DFT results

Q: What does DFT (PBE) give for orthorhombic KCuAgI3 (No. 25)?
A: The electron effective mass m* is 0.22 mₑ.

Task: estimate the DFT (PBE) result for orthorhombic Ag3Cl2Br (No. 71).
Answer: electron effective mass m* 0.24 mₑ

Q: What does DFT (PBEsol) give for Ti2Nb2MoN5 (Cm) (+2.4% biaxial strain in the (001) plane)?
A: The maximum first-shell Ti–neighbour separation r_max is 2.191 Å and the ε⊥ (normal to the (001) plane) is -1.794 %.

Task: estimate the DFT (PBEsol) result for orthorhombic Ti2WAl5 (No. 25) (under biaxial strain of -1% in the (001) plane).
Answer: unit-cell parameter a 3.795 Å, lattice constant b 4.009 Å, lattice parameter c 8.008 Å, density 5.649 g cm⁻³, average distance from each atom to its closest neighbor 2.699 Å and distance from aluminum to the closest atom in its first coordination shell 2.665 Å